amorphous Si3N4 with 4.3 NH2 and 4.3 NH per nm² versus amorphous SiO2 with 4.1 OH per nm², initial uptake of HfCl4 after the inhibitor acetylacetone (enol) (100 Pa; a full layer wherever it stays), precursor at 10 Pa by transition-state theory on rev-vdW-DF2//r²SCAN+rVV10 (no better than guessing on published processes) (remark: this method missed its lab check on sticking probabilities; first steps on ideal surfaces, not a film's selectivity; one patch of a glass that a learned potential made; the slab has a lower form; this approach missed its lab check on selectivity; uptake on Si3N4 may be too high) -> log10 of the uptake rate ratio of Si₃N₄ to SiO₂ at 150 °C 0.1, log10 of the uptake rate ratio of Si₃N₄ to SiO₂ at 250 °C 0.4, log10 of the uptake rate ratio of Si₃N₄ to SiO₂ at 350 °C 1.0